Calculated properties

With r2SCAN+rVV10, we obtain for NaCoAs (P4/nmm) a density of 5.06 g/cm³, an energy above competing phases of 22 meV/atom, a cohesive energy of 3.38 eV/atom and a states at Fermi level of 0.64 per eV per atom.
With r2SCAN+rVV10, we obtain for HgCd2SeS2 (Cmc2_1) a volume of 26 Å³/atom.
With r2SCAN+rVV10, we obtain for ZnCr2Te4 (Fd-3m) a formation energy of -0.5 eV/atom.
With HSE06, we obtain for Sc3AsTe3 (P2_1/m) (remark: without scattering by electrons) a lattice thermal conductivity along a at 300 K by the Boltzmann equation in HSE06 of 2.75 W/(m K), a lattice thermal conductivity along b at 300 K by the Boltzmann equation in HSE06 of 5.37 W/(m K), a lattice thermal conductivity along c at 300 K by the Boltzmann equation in HSE06 of 2.86 W/(m K), a mean lattice thermal conductivity with one isotope of each element at 300 K by the Boltzmann equation in HSE06 of 3.73 W/(m K) and a lattice thermal conductivity in its best direction at 300 K by the Boltzmann equation in HSE06 of 5.37 W/(m K).
Calculations on Heusler YAu2In (Fm-3m) with r2SCAN yield a formation energy of -0.8 eV/atom.
Calculations on the (113) surface of HfZn2Ga (P4/mmm) with r2SCAN+rVV10 yield a surface energy of 2.0 J/m2.
With r2SCAN, we obtain for the (110) surface of Ti6IrAu (Pm-3) a work function of 3.2 eV.
With r2SCAN+U, we obtain for CaCo2Mn2O8 (Imm2) a density of 4.57 g/cm³ and an energy above competing phases of 133 meV/atom.
With r2SCAN+rVV10, we obtain for Sn4S5 (I4/m) a shear modulus of 22 GPa and a Young's modulus of 59 GPa.
With r2SCAN, we obtain for SnP4O12 (Pbcn) a theoretical least direct gap of 4.53 eV.
Calculations on the (112) surface of ThRh2In2 (Cmc21) with r2SCAN+rVV10 yield a surface energy of 1.3 J/m2.
With r2SCAN+rVV10, we obtain for Sb2TeSe2 (Pnma) a formation energy of -0.2 eV/atom.
With r2SCAN+D4, we obtain for CdAs2 (P-3m1) a density of 6.71 g/cm³, an energy above competing phases of 218 meV/atom and a states at Fermi level of 0.34 per eV per atom. Measurements on CdAs2 (I4122) find a density of 5.8 g/cm³ (directly measured).
Calculations on Rb3TeSe2 (P-62m) with r2SCAN+rVV10 yield an electron mass in the lightest direction of 0.08 mₑ, an electrons' distance to the next band at their edge of 0.16 eV, an electrons' least distance to the next band, among the states near their edge of 0.10 eV, a distance from the electrons' edge to the other spin's of 0.00 eV, a hole mass in the lightest direction of 0.63 mₑ and a hole mass in the heaviest direction of 16.15 mₑ.
Calculations on Rb2SnP2 (Ibam) (carriers: holes, per-atom: 0.05) with PBEsol yield a superconducting temperature with 0.05 holes per atom of 0.0 K, a superconducting temperature by anisotropic theory with 0.05 holes per atom of 0.0 K, an electron-phonon coupling λ with 0.05 holes per atom of 0.13 and a logarithmic mean energy of the phonons that couple with 0.05 holes per atom of 11.1 meV.
With r2SCAN+rVV10, we obtain for Cd4TeSeS2 (I-42m) a density of 5.33 g/cm³, an energy above competing phases of 24 meV/atom and a cohesive energy of 2.76 eV/atom.
Calculations on MgIrO4(10-1) surface (P2_1/c) with r2SCAN yield a surface energy of 1.3 J/m2.
Calculations on Ba2PrOsO6 (C2/m) with Boltzmann equation in r2SCAN yield a share of the lattice thermal conductivity that is tunnelling between modes at 300 K by the Boltzmann equation in r2SCAN of 16.34 % and a mean width of the phonons, as a share of their frequency, at 300 K by the Boltzmann equation in r2SCAN of 3.41 %.
With r2SCAN+rVV10, we obtain for HgIn6Te4(11-2) surface (P-1) a work function of 4.1 eV.
Calculations on chalcopyrite MgSiAs2 with r2SCAN yield an electrons' distance to the next band at their edge of 0.67 eV, a holes' least distance to the next band, among the states near their edge of 0.20 eV, a hole mass in the lightest direction of 0.27 mₑ, a hole mass in the heaviest direction of 0.56 mₑ, a distance from the holes' edge to the other spin's of 0.00 eV and a holes' distance to the next band at their edge of 0.28 eV.
With Boltzmann equation in r2SCAN+rVV10, with Te's mass set to 79, we obtain for AgZnGaTe3 (Cm) (temperature: 300, mass of: Te, mass: 79.0) a share of the lattice thermal conductivity that is tunnelling between modes at 300 K by the Boltzmann equation in r2SCAN, with one element's mass changed of 2.68 %, a share of the heat-carrying phonons' scattering that is by four-phonon collisions at 300 K by the Boltzmann equation in r2SCAN, with one element's mass changed of 24.8 %, a free path beyond which half of the heat is carried at 300 K by the Boltzmann equation in r2SCAN, with one element's mass changed of 87.2 nm, a lattice thermal conductivity along a at 300 K by the Boltzmann equation in r2SCAN, with one element's mass changed of 2.61 W/(m K), a lattice thermal conductivity along b at 300 K by the Boltzmann equation in r2SCAN, with one element's mass changed of 3.38 W/(m K) and a lattice thermal conductivity along c at 300 K by the Boltzmann equation in r2SCAN, with one element's mass changed of 2.57 W/(m K).
With r2SCAN, we obtain for Ca2PF (R-3m) a density of 2.59 g/cm³, an energy above competing phases of 214 meV/atom and a cohesive energy of 4.33 eV/atom.
With r2SCAN+rVV10, we obtain for BiSc3Te2 (R-3m) a shear modulus of 39 GPa and a Young's modulus of 99 GPa.
Calculations on Ta3Nb2B6 (Cmmm) with r2SCAN yield a shear modulus of 224 GPa and a Young's modulus of 536 GPa.